Task: estimate the r²SCAN result for Mg2NiSi2 (space group C2/m).
Answer: plasma frequency 4.77 eV, rms Fermi velocity 6.93 ×10⁵ m/s, resistivity times mean free path 15.8 ×10⁻¹⁶ Ω m², lowest plasma frequency 3.84 eV, highest plasma frequency 5.65 eV and resistivity times mean free path along best axis 11.6 ×10⁻¹⁶ Ω m²

Q: What does r²SCAN give for TaNb (space group Cmmm)?
A: The plasma frequency is 8.61 eV, the rms Fermi velocity is 6.18 ×10⁵ m/s, the resistivity times mean free path is 4.36 ×10⁻¹⁶ Ω m², the lowest plasma frequency is 8.52 eV, the highest plasma frequency is 8.76 eV and the resistivity times mean free path along best axis is 4.16 ×10⁻¹⁶ Ω m².

Task: estimate the r²SCAN result for Y4Ir2Ag (space group R-3m).
Answer: plasma frequency 4.23 eV, rms Fermi velocity 5.05 ×10⁵ m/s, resistivity times mean free path 14.4 ×10⁻¹⁶ Ω m², lowest plasma frequency 4.07 eV, highest plasma frequency 4.31 eV and resistivity times mean free path along best axis 14.0 ×10⁻¹⁶ Ω m²

Task: estimate the r²SCAN result for Mg7Zr (space group P-6m2).
Answer: plasma frequency 4.08 eV, rms Fermi velocity 5.03 ×10⁵ m/s, resistivity times mean free path 16.4 ×10⁻¹⁶ Ω m², lowest plasma frequency 3.91 eV, highest plasma frequency 4.16 eV and resistivity times mean free path along best axis 16.2 ×10⁻¹⁶ Ω m²

Q: What does r²SCAN+rVV10 give for MnSSe (space group C2/m)?
A: The plasma frequency is 1.01 eV, the rms Fermi velocity is 2.62 ×10⁵ m/s, the resistivity times mean free path is 130 ×10⁻¹⁶ Ω m², the lowest plasma frequency is 0.76 eV, the highest plasma frequency is 1.24 eV and the resistivity times mean free path along best axis is 89.8 ×10⁻¹⁶ Ω m².

Q: What does r²SCAN give for Al2Cu4Ti3 (space group P-3m1)?
A: The plasma frequency is 2.10 eV, the rms Fermi velocity is 2.75 ×10⁵ m/s, the resistivity times mean free path is 34.0 ×10⁻¹⁶ Ω m², the lowest plasma frequency is 1.97 eV, the highest plasma frequency is 2.16 eV and the resistivity times mean free path along best axis is 31.7 ×10⁻¹⁶ Ω m².

Task: estimate the r²SCAN result for Co4GaTi (space group F-43m).
Answer: plasma frequency 3.68 eV, rms Fermi velocity 2.11 ×10⁵ m/s, resistivity times mean free path 8.31 ×10⁻¹⁶ Ω m² and spin polarisation of current -7 %

Task: estimate the r²SCAN result for BiIrTi6 (space group Pm-3).
Answer: plasma frequency 2.08 eV, rms Fermi velocity 1.60 ×10⁵ m/s and resistivity times mean free path 20.2 ×10⁻¹⁶ Ω m²

Task: estimate the r²SCAN result for Ca6CuPd3 (space group P21/m).
Answer: plasma frequency 2.27 eV, rms Fermi velocity 3.32 ×10⁵ m/s, resistivity times mean free path 34.1 ×10⁻¹⁶ Ω m², lowest plasma frequency 2.04 eV, highest plasma frequency 2.40 eV and resistivity times mean free path along best axis 31.5 ×10⁻¹⁶ Ω m²

Q: What does r²SCAN give for LaSi3 (space group P63/mmc)?
A: The plasma frequency is 6.24 eV, the rms Fermi velocity is 9.16 ×10⁵ m/s, the resistivity times mean free path is 12.4 ×10⁻¹⁶ Ω m², the lowest plasma frequency is 3.93 eV, the highest plasma frequency is 9.27 eV and the resistivity times mean free path along best axis is 6.19 ×10⁻¹⁶ Ω m².

Task: estimate the r²SCAN result for GeNi3Y3 (space group C2/m).
Answer: plasma frequency 2.84 eV, rms Fermi velocity 3.00 ×10⁵ m/s, resistivity times mean free path 19.6 ×10⁻¹⁶ Ω m², lowest plasma frequency 1.89 eV, highest plasma frequency 3.78 eV and resistivity times mean free path along best axis 11.5 ×10⁻¹⁶ Ω m²

Q: What does r²SCAN give for Sr2AuGa3Al4 (space group P-4m2)?
A: The plasma frequency is 4.30 eV, the rms Fermi velocity is 7.34 ×10⁵ m/s, the resistivity times mean free path is 21.4 ×10⁻¹⁶ Ω m², the lowest plasma frequency is 2.02 eV, the highest plasma frequency is 5.07 eV and the resistivity times mean free path along best axis is 16.0 ×10⁻¹⁶ Ω m².

Q: What does r²SCAN give for Cu2Ga2Pd (space group C2/m)?
A: The plasma frequency is 7.04 eV, the rms Fermi velocity is 10.2 ×10⁵ m/s, the resistivity times mean free path is 10.5 ×10⁻¹⁶ Ω m², the lowest plasma frequency is 6.08 eV, the highest plasma frequency is 7.94 eV and the resistivity times mean free path along best axis is 8.26 ×10⁻¹⁶ Ω m².

Task: estimate the r²SCAN result for CS5Ta4 (space group C2/m).
Answer: plasma frequency 2.90 eV, rms Fermi velocity 5.94 ×10⁵ m/s, resistivity times mean free path 36.7 ×10⁻¹⁶ Ω m², lowest plasma frequency 0.64 eV, highest plasma frequency 4.79 eV and resistivity times mean free path along best axis 14.2 ×10⁻¹⁶ Ω m²

Q: What does r²SCAN give for Au2Ca8Ni (space group C2/m)?
A: The plasma frequency is 2.47 eV, the rms Fermi velocity is 3.46 ×10⁵ m/s, the resistivity times mean free path is 30.0 ×10⁻¹⁶ Ω m², the lowest plasma frequency is 2.12 eV, the highest plasma frequency is 2.70 eV and the resistivity times mean free path along best axis is 25.6 ×10⁻¹⁶ Ω m².

Task: estimate the r²SCAN result for CaPd6Pt6 (space group Immm).
Answer: plasma frequency 4.02 eV, rms Fermi velocity 3.15 ×10⁵ m/s, resistivity times mean free path 10.8 ×10⁻¹⁶ Ω m², lowest plasma frequency 3.67 eV, highest plasma frequency 4.49 eV and resistivity times mean free path along best axis 9.42 ×10⁻¹⁶ Ω m²

Task: estimate the r²SCAN result for BaGaZn2 (space group Amm2).
Answer: plasma frequency 3.74 eV, rms Fermi velocity 5.30 ×10⁵ m/s, resistivity times mean free path 20.2 ×10⁻¹⁶ Ω m², lowest plasma frequency 3.08 eV, highest plasma frequency 4.09 eV and resistivity times mean free path along best axis 17.5 ×10⁻¹⁶ Ω m²

Task: estimate the r²SCAN result for Sr2CaPt9 (space group R-3m).
Answer: plasma frequency 3.33 eV, rms Fermi velocity 3.79 ×10⁵ m/s, resistivity times mean free path 19.0 ×10⁻¹⁶ Ω m², lowest plasma frequency 2.27 eV, highest plasma frequency 3.74 eV and resistivity times mean free path along best axis 15.5 ×10⁻¹⁶ Ω m²

Q: What does r²SCAN give for Ru6SnTa5 (space group P2/m)?
A: The plasma frequency is 3.18 eV, the rms Fermi velocity is 3.36 ×10⁵ m/s, the resistivity times mean free path is 17.7 ×10⁻¹⁶ Ω m², the lowest plasma frequency is 2.33 eV, the highest plasma frequency is 3.69 eV and the resistivity times mean free path along best axis is 14.7 ×10⁻¹⁶ Ω m².

Q: What does r²SCAN give for NiSn6Bi (space group C2/m)?
A: The plasma frequency is 3.49 eV, the rms Fermi velocity is 5.68 ×10⁵ m/s, the resistivity times mean free path is 24.9 ×10⁻¹⁶ Ω m², the lowest plasma frequency is 3.36 eV, the highest plasma frequency is 3.68 eV and the resistivity times mean free path along best axis is 23.1 ×10⁻¹⁶ Ω m².

Task: estimate the r²SCAN result for ZrTaFeRu (space group P4mm).
Answer: plasma frequency 4.14 eV, rms Fermi velocity 4.69 ×10⁵ m/s, resistivity times mean free path 14.4 ×10⁻¹⁶ Ω m², lowest plasma frequency 4.09 eV, highest plasma frequency 4.16 eV and resistivity times mean free path along best axis 13.9 ×10⁻¹⁶ Ω m²

Task: estimate the r²SCAN result for Mg3Pt2Ge2 (space group Pbcm).
Answer: plasma frequency 3.06 eV, rms Fermi velocity 5.31 ×10⁵ m/s, resistivity times mean free path 29.8 ×10⁻¹⁶ Ω m², lowest plasma frequency 2.37 eV, highest plasma frequency 3.95 eV and resistivity times mean free path along best axis 18.7 ×10⁻¹⁶ Ω m²

Task: estimate the r²SCAN result for PtSn3Sr2 (space group Fmmm).
Answer: plasma frequency 2.91 eV, rms Fermi velocity 4.94 ×10⁵ m/s, resistivity times mean free path 30.4 ×10⁻¹⁶ Ω m², lowest plasma frequency 2.18 eV, highest plasma frequency 3.35 eV and resistivity times mean free path along best axis 22.9 ×10⁻¹⁶ Ω m²

Task: estimate the r²SCAN result for ScNiZn (space group Pnma).
Answer: plasma frequency 3.91 eV, rms Fermi velocity 4.20 ×10⁵ m/s, resistivity times mean free path 14.4 ×10⁻¹⁶ Ω m², lowest plasma frequency 2.69 eV, highest plasma frequency 4.88 eV and resistivity times mean free path along best axis 9.09 ×10⁻¹⁶ Ω m²

Task: estimate the r²SCAN result for In3IrSi2Y3 (space group P-62m).
Answer: plasma frequency 2.86 eV, rms Fermi velocity 5.48 ×10⁵ m/s, resistivity times mean free path 33.8 ×10⁻¹⁶ Ω m², lowest plasma frequency 2.72 eV, highest plasma frequency 3.12 eV and resistivity times mean free path along best axis 24.6 ×10⁻¹⁶ Ω m²

Q: What does r²SCAN give for BiIrSc4 (space group P21/m)?
A: The plasma frequency is 1.86 eV, the rms Fermi velocity is 2.00 ×10⁵ m/s, the resistivity times mean free path is 30.7 ×10⁻¹⁶ Ω m², the lowest plasma frequency is 1.38 eV, the highest plasma frequency is 2.08 eV and the resistivity times mean free path along best axis is 24.0 ×10⁻¹⁶ Ω m².

Q: What does r²SCAN+rVV10 give for ScTe4Y2 (space group C2/m)?
A: The plasma frequency is 1.12 eV, the rms Fermi velocity is 2.45 ×10⁵ m/s, the resistivity times mean free path is 103 ×10⁻¹⁶ Ω m², the lowest plasma frequency is 0.42 eV, the highest plasma frequency is 1.69 eV and the resistivity times mean free path along best axis is 49.4 ×10⁻¹⁶ Ω m².

Task: estimate the r²SCAN result for La2Pd8P (space group Amm2).
Answer: plasma frequency 2.95 eV, rms Fermi velocity 4.02 ×10⁵ m/s, resistivity times mean free path 24.3 ×10⁻¹⁶ Ω m², lowest plasma frequency 2.14 eV, highest plasma frequency 3.89 eV and resistivity times mean free path along best axis 14.2 ×10⁻¹⁶ Ω m²

Q: What does r²SCAN give for LaPt2Rh3 (space group P6/mmm)?
A: The plasma frequency is 4.79 eV, the rms Fermi velocity is 4.62 ×10⁵ m/s, the resistivity times mean free path is 10.7 ×10⁻¹⁶ Ω m², the lowest plasma frequency is 4.47 eV, the highest plasma frequency is 5.38 eV and the resistivity times mean free path along best axis is 8.68 ×10⁻¹⁶ Ω m².

Q: What does r²SCAN give for Ni2PrSb2 (space group P4/nmm)?
A: The plasma frequency is 3.69 eV, the rms Fermi velocity is 5.15 ×10⁵ m/s, the resistivity times mean free path is 19.9 ×10⁻¹⁶ Ω m², the lowest plasma frequency is 3.15 eV, the highest plasma frequency is 3.93 eV and the resistivity times mean free path along best axis is 17.2 ×10⁻¹⁶ Ω m².

Task: estimate the r²SCAN result for Zr2TiZn6 (space group P6/mmm).
Answer: plasma frequency 3.39 eV, rms Fermi velocity 3.21 ×10⁵ m/s, resistivity times mean free path 14.9 ×10⁻¹⁶ Ω m², lowest plasma frequency 2.49 eV, highest plasma frequency 4.69 eV and resistivity times mean free path along best axis 8.06 ×10⁻¹⁶ Ω m²

Task: estimate the r²SCAN result for Au2Pd8Ta (space group C2/m).
Answer: plasma frequency 3.39 eV, rms Fermi velocity 4.83 ×10⁵ m/s, resistivity times mean free path 23.3 ×10⁻¹⁶ Ω m², lowest plasma frequency 2.77 eV, highest plasma frequency 4.06 eV and resistivity times mean free path along best axis 17.4 ×10⁻¹⁶ Ω m²